MACE-MPA-0 (machine-learned potential) predicts that RuNiCu [I4mm] has a shear modulus (VRH average) of 81.81 GPa, a VRH Young's modulus of 215.0 GPa, an elastic stiffness coefficient c$_{11}$ of 291.6 GPa, an elastic stiffness coefficient c$_{12}$ of 131.7 GPa, an elastic stiffness coefficient c$_{13}$ of 158.9 GPa and an elastic stiffness coefficient c$_{33}$ of 254.9 GPa.
MACE-MPA-0 (machine-learned potential) gives KScNb$_2$O$_6$ [Amm2, orthorhombic] a shear modulus (VRH average) of 54.85 GPa, a VRH Young's modulus of 145.2 GPa, a ν (Hill average) of 0.324, a polycrystalline P-wave velocity of 6.837 km/s, a S-wave velocity of the polycrystalline material of 3.490 km/s and a Debye temperature Θ$_D$ from the average sound velocity of 489.0 K.